At the G₀W₀@HSE06 with spin-orbit coupling level, 1T-HfTe2 shows an E_inv (G0W0, negative for inverted bands) of 0.52 eV and a classification margin from one-shot GW of 0.52 eV.
According to r2SCAN, strontium zinc oxide (SrZnO2) (Pnma) has a maximum directional lattice thermal conductivity at room temperature from the Boltzmann transport equation with r2SCAN of 6.50 W/(m K).
At the HSE06, on the structure from r2SCANh level, BaCa3Ti4O12 (I4mm) shows a HSE06 electronic dielectric constant of 4.46.
At the r2SCAN level, Ti3TlN (Pm-3m) shows a largest site-resolved magnetic moment of 0.48 μ_B, a net magnetization of 0.00 T, an absolute DOS spin polarization at EF of 0.00 % and an energetic preference for ferromagnetism over the lowest-lying alternative ordering of -14 meV per magnetic atom.
At the r2SCAN level, FeB-type BMn shows a hyperbolic bandwidth of 0.00 eV, a metric chroma (C*) of 6, a L* value of 80, an a* of -1, a b* component in CIE L*a*b* color space of 6 and a smallest principal plasma frequency ħω_p of 2.77 eV.
According to r2SCAN, GeSiV6 (Pm-3) has a shear modulus of 84 GPa and an E of 222 GPa.
According to r2SCAN, GeSi3 (I-42d) has a net spin moment of 0.00 Bohr magnetons per atom.
According to Boltzmann equation in the hybrid HSE06, with O's mass set to 64, cobalt platinum oxide (CoPt3O6) (Cmmm) (temperature: 300, mass of: O, mass: 64.0) (remark: without scattering by spins) has a ⟨κl⟩ (300 K, BTE, HSE06, one element assigned a different mass) of 19.63 W/(m K), a maximum directional κ_lat at room temperature from the phonon BTE with HSE06 force constants and an artificial mass for one element of 27.18 W/(m K), a lowest directional κL at room temperature from the HSE06 phonon Boltzmann transport equation with one element's mass modified of 13.05 W/(m K), a ratio of maximum to minimum directional lattice thermal conductivity at room temperature from the Boltzmann transport equation with HSE06 and a modified atomic mass for one element of 2.08, a mean lattice thermal conductivity κl at room temperature from HSE06 Boltzmann transport, with all elements monoisotopic and one assigned a different mass of 19.77 W/(m K) and a κ_lat(300 K) along the a axis from the BTE with HSE06 force constants and mass substitution on one element of 18.64 W/(m K).